DFT results

At the PW91 level, La₃YZr₄O₁₄ (R3̄m, no. 166) shows a m_e* of 0.88 m_0.

At the rSCAN level, a h-MgO(101̄0) slab (P6₃/mmc, no. 194) (film thickness 12.2 Å) shows an EA of 1.99 eV. When MgO (Fm-3m) is measured, the electron affinity is 1 eV.

At the PBEsol level, an IrSbTe(100) slab (Pca2₁, no. 29) (film thickness 12.8 Å) shows an ionisation energy of 4.85 eV.

According to PBE, ordered Ta₁.₅Nb₀.₅O₅ (Amm2, no. 38) has a formation energy from the elements of -2.74 eV atom⁻¹.

At the r2SCAN+rVV10 level, a sheet of SnSSe (P3m1) (2 layers) shows an ionisation energy of 6.31 eV.

At the HSE06@PBE level, a two-dimensional crystal of InNbP₂Br₂ (Pm, no. 6) (2 layers thick) (remark: doubtful) shows an ionisation energy of 5.96 eV.

At the PBEsol level, a BaHfTe₃(100) slab (Pnma, no. 62) (film thickness 8.0 Å) shows an ionisation energy of 5.45 eV.

At the LDA level, a neutral N vacancy (next to 1 Al and 4 Sc) in ScAl2N3 (P-3m1) (36-atom cell) (remark: doubtful) shows a net spin magnetisation per cell of 0.000 μB and a largest single-site spin moment (m_max) of 0.000 μB.

At the r2SCAN level, a β-Sn₃N₄(0001) slab (film thickness 8.6 Å) shows an EA of 5.60 eV.

According to PBE, TaVN₂ (P6̄m2, no. 187) (remark: doubtful) has an electronic DOS in a window of about ±0.2 eV centered on the Fermi energy of 0.087 states/eV per atom.

At the PET-OMAD-S (machine-learned potential) level, YScInN3 (I4mm) shows a formation energy from the elements of -1.21 eV atom⁻¹.

At the r2SCAN level, HfZrC2 (P4/mmm) shows a cell volume per atom of 12.8 Å3/atom.